With r2SCAN+rVV10//rev-vdW-DF2, we obtain for the reaction Ni(tmeda)Cl2* → Ni(CH3N(CH2)CH2CH2N(CH3)CH3)Cl2* + H* on Ni/Si-terminated NiSi(111) precovered with 7.8 Ni per nm² (1.54 nm² cell, tmeda: tetramethylethylenediamine) (remark: the same calculation in rev-vdW-DF2 missed its lab check on clean surfaces' barriers; an adsorbed state may be short-lived; it may split as it lands; may be bound too weakly, as this method favours another spin) an E$_{a}$ from the adsorbed reactant of 0.92 eV. Calculations on CO* → C* + O* on mixed Co/Si-terminated CoSi(100) with 3.4 CO/nm² preadsorbed (simulation cell of 1.17 nm² in the surface plane) with RPBE//rev-vdW-DF2 yield an E$_{a}$ from the adsorbed reactant of 2.98 eV, an E$_{a}$,app (from the gas-phase reactant) of 1.26 eV and a transition-state energy relative to that on the clean surface, both referenced to the gas phase of -0.05 eV. With RPBE//rev-vdW-DF2, we obtain for SiFI$_{2}$* → SiFI* + I* on Si-terminated HfSi(210) (b < c < a) an E$_{a}$ from the adsorbed reactant of 0.08 eV. With optB88-vdW//rev-vdW-DF2, we obtain for the dissociation of adsorbed RhO(CH$_{2}$CHCHCH$_{2}$) into adsorbed Rh(CH$_{2}$CHCHCH$_{2}$) and O on Rh(100) (remark: the same calculation in rev-vdW-DF2 missed its lab check) an E$_{a}$ from the adsorbed reactant of 0.18 eV. Calculations on *CH$_{2}$ → *CH + *H on the Si/Ti-terminated Ti$_{5}$Si$_{3}$(0001) facet with r2SCAN+rVV10//rev-vdW-DF2 (remark: the same calculation in rev-vdW-DF2 missed its lab check; run without spin, with rev-vdW-DF2's change with spin added; the program warned about an electronic state) yield an E$_{a}$ from the adsorbed reactant of 0.53 eV. Calculations on the reaction Ru(cymene)(chd)* → Ru(cyclo[C(CH(CH2)(CH3))CHCHC(CH3)CHCH])(chd)* + H* on Ru(10-15) precovered with 0.6 cymene per nm² (1.69 nm² cell, chd: 1,3-cyclohexadiene, cymene: p-cymene) with RPBE//rev-vdW-DF2 (remark: an adsorbate's ring lies on the surface, and has nearly left its metal; it may split as it lands; the search may have missed a lower arrangement of the layer) yield an E$_{a}$ from the adsorbed reactant of 0.79 eV. With r2SCAN+rVV10//rev-vdW-DF2, we obtain for bond scission in Ir(CH$_{2}$CHCH$_{2}$)$_{3}$* to give Ir(CH$_{2}$CHCH$_{2}$)$_{2}$* and CH$_{2}$CHCH$_{2}$* on Ir(211) with a pre-existing NH adlayer of density 7.7 nm⁻² (simulation cell of 1.82 nm² in the surface plane) (remark: the same calculation in rev-vdW-DF2 missed its lab check on clean surfaces' barriers) an E$_{a}$ from the adsorbed reactant of 0.49 eV, an E$_{a}$,app (from the gas-phase reactant) of -2.11 eV and a transition-state energy relative to that on the clean surface, both referenced to the gas phase of 3.97 eV. Calculations on the reaction AlCpCl* → AlCl* + (Cp)* on Al-terminated NiAl(100) with RPBE//rev-vdW-DF2 (remark: an adsorbate's ring lies on the surface, and has nearly left its metal) yield an E$_{a}$ from the adsorbed reactant of 1.05 eV. With r2SCAN+rVV10//rev-vdW-DF2, we obtain for the reaction Al(N(CH3)2)(Me-amd)* → Al(N(CH3)2)* + Me-amd* on Al/Cu-terminated η2-CuAl(001) (axes b < c < a) (Me-amd: N,N'-dimethylacetamidinate) (remark: the same calculation in rev-vdW-DF2 missed its lab check; the saddle has no imaginary mode on a rigid slab; DFT didn't follow the whole path) an E$_{a}$ from the adsorbed reactant of 1.05 eV. With r2SCAN+rVV10//rev-vdW-DF2, we obtain for the reaction CCHCHCHCHC* → CCHCHCCHC* + H* on Al/Ru-terminated RuAl(110) (remark: the same calculation in rev-vdW-DF2 missed its lab check; the slab's lower magnetic state isn't used) an E$_{a}$ from the adsorbed reactant of 0.84 eV. Calculations on SiHCl$_{3}$* → SiCl$_{3}$* + H* on the Ni-terminated δ-Ni$_{2}$Si(100) surface (b < a < c setting) with 13.4 Si/nm² preadsorbed (simulation cell of 1.05 nm² in the surface plane) with r2SCAN+rVV10//rev-vdW-DF2 (remark: the same calculation in rev-vdW-DF2 missed its lab check on clean surfaces' barriers; the surface itself rearranges) yield an E$_{a}$ from the adsorbed reactant of 0.52 eV, a reverse E$_{a}$ relative to isolated adsorbed products of 2.32 eV and an E$_{a}$,app (from the gas-phase reactant) of 0.04 eV. Calculations on the reaction dmap* → CH3N(CH2)CH2CH(CH3)O* + H* on Al/Cu-terminated θ-CuAl2(101) (dmap: 1-dimethylamino-2-propoxide) with r2SCAN+rVV10//rev-vdW-DF2 (remark: the same calculation in rev-vdW-DF2 missed its lab check) yield an E$_{a}$ from the adsorbed reactant of 1.48 eV. Calculations on the reaction Sc(Me-amd)Cp2* → Sc(cyclo[CCHCHCHCH])(Me-amd)(Cp)* + H* on Al/Sc-terminated Al3Sc(111) precovered with 2.0 Me-amd per nm² (2.03 nm² cell, Me-amd: N,N'-dimethylacetamidinate) with RPBE//rev-vdW-DF2 (remark: the reactant is unbound in this method, so this means little) yield an E$_{a}$ from the adsorbed reactant of 1.89 eV. Calculations on the elementary step TaBr* → Ta* + Br* on the Al-terminated Al$_{3}$Ta(110) surface bearing 17.9 pre-adsorbed Ta per nm² (simulation cell of 1.4 nm² in the surface plane) with rev-vdW-DF2 (remark: this method missed its lab check on clean surfaces' barriers) yield an E$_{a}$ from the adsorbed reactant of 0.06 eV, a reverse E$_{a}$ relative to isolated adsorbed products of 0.32 eV and a transition-state energy relative to that on the clean surface, both referenced to the gas phase of -3.12 eV. Calculations on the reaction SiH2I2* → SiHI2* + H* on Si-terminated TaSi2(10-12) precovered with 15.7 F per nm² (1.53 nm² cell) with optB88-vdW//rev-vdW-DF2 (remark: the same calculation in rev-vdW-DF2 missed its lab check on clean surfaces' barriers; the surface itself rearranges; it may split as it lands; the layer has a lower arrangement that the search missed; the layer rearranges into a lower form than its reference; the search may have missed a lower arrangement of the layer; may include a further rebuilding of the surface) yield an E$_{a}$ from the adsorbed reactant of 1.17 eV. Calculations on the reaction step Ta(NH$_{3}$)I(ad) → Ta(NH$_{2}$)(HI)(ad) over ε-TaN(10$\bar{1}$1) with nitrogen termination with RPBE//rev-vdW-DF2 (remark: the path's real top is probably higher; only an estimate, as no saddle converged) yield an E$_{a}$ from the adsorbed reactant of 1.70 eV. With optB88-vdW//rev-vdW-DF2, we obtain for the reaction Al(CH3)(Cp)* → Al(CH3)* + (Cp)* on Al-terminated Ni2Al3(10-11) (remark: the same calculation in rev-vdW-DF2 missed its lab check) an E$_{a}$ from the adsorbed reactant of 0.17 eV. Calculations on the reaction TiCpCl3* → Ti(cyclo[CCHCHCHCH])Cl3* + H* on Si-terminated C54-TiSi2(111) precovered with 3.7 N(CH3)2 per nm² (1.36 nm² cell) with optB88-vdW//rev-vdW-DF2 (remark: the same calculation in rev-vdW-DF2 missed its lab check on clean surfaces' barriers; the layer rearranges into a higher form than its reference, and a lower one may exist) yield an E$_{a}$ from the adsorbed reactant of 2.02 eV, an E$_{a}$,app (from the gas-phase reactant) of 1.17 eV and a transition-state energy relative to that on the clean surface, both referenced to the gas phase of 0.84 eV. Calculations on the reaction MoNBr2* → MoBr2* + N* on Mo/N-terminated β-Mo2N(001) with rev-vdW-DF2 (remark: this method missed its lab check; a lower path, on which other bonds change too, may exist; a much lower path may exist) yield an E$_{a}$ from the adsorbed reactant of 1.24 eV. With r2SCAN+rVV10//rev-vdW-DF2, we obtain for the reaction TiCl4* → TiCl3* + Cl* on Al-terminated Al3Ti(110) precovered with 7.1 CH3 per nm² (1.4 nm² cell) (remark: the same calculation in rev-vdW-DF2 missed its lab check on clean surfaces' barriers; the layer has a lower arrangement that the search missed; the surface itself rearranges; the layer rearranges into a higher form than its reference, and a lower one may exist; the search may have missed a lower arrangement of the layer; the layer is metastable; getting through the layer probably has a higher barrier; only an estimate, as no saddle converged) an E$_{a}$ from the adsorbed reactant of 0.11 eV and an E$_{a}$,app (from the gas-phase reactant) of -0.25 eV. Calculations on the reaction SiFN(CH3)2* → SiN(CH3)2* + F* on Co/Si-terminated CoSi2(110) with RPBE//rev-vdW-DF2 (remark: the surface itself rearranges) yield an E$_{a}$ from the adsorbed reactant of 0.26 eV. Calculations on the process Hf(NH)Cl$_{2}$(a) → Hf(HCl)NCl(a) at the Hf/N-terminated HfN(100) surface with rev-vdW-DF2 (remark: this method missed its lab check) yield an E$_{a}$ from the adsorbed reactant of 3.08 eV. Calculations on Co(PF$_{3}$)$_{3}$(a) → Co(PF$_{3}$)$_{2}$(a) + PF$_{3}$(a) on the cobalt (0001) surface with RPBE//rev-vdW-DF2 (remark: a bond is so stretched that an adsorbate may be little more than its pieces; a ligand is bound by another atom than usual) yield an E$_{a}$ from the adsorbed reactant of 0.47 eV. With r2SCAN+rVV10//rev-vdW-DF2, we obtain for cleavage of WOCl$_{4}$* into WOCl$_{3}$* + Cl* on a tetragonal WSi$_{2}$(112) slab terminated by Si and pre-covered by 3.2 N(CH$_{3}$)$_{2}$ per nm² (simulation cell of 1.24 nm² in the surface plane) (remark: the same calculation in rev-vdW-DF2 missed its lab check on clean surfaces' barriers; the layer rearranges into a higher form than its reference, and a lower one may exist) an E$_{a}$ from the adsorbed reactant of 1.03 eV.